First-principles data

According to r²SCAN, La2Ni3IrSb4 [P-4m2, No. 115] has a quadrupole coupling size (Ir) of 241 MHz and a highest NQR line (Ir) of 121 MHz.

At the r2SCAN+rVV10 level, alpha-SnO shows a thermal expansion at 300 K (a) of 9.7 ppm/K and a thermal expansion at 300 K (b) of 9.7 ppm/K.

According to r²SCAN, Fe12As5 [R32, No. 155] has a width of hyperbolic range of 0.00 eV.

At the r2SCAN+rVV10 level, the 189Os Mössbauer spectrum of OsI2F2 [Cmmm] shows a quadrupole coupling (Os) of -4.79 mm/s, a field gradient Vzz (Os) of -6.72 ×10²¹ V/m² and a field gradient's asymmetry (Os) of 0.35.